First-principles data

Crystal & System & Theory & Remark & E$_f$ [eV] \\
\hline
Sn$_4$HfS$_9$Se & neutral vacant S site (site 2 of 9) in a sheet, pure-element reservoirs, 30-atom supercell & r2SCAN+SOC & doubtful: it includes the strain energy of another functional's geometry & 2.0 \\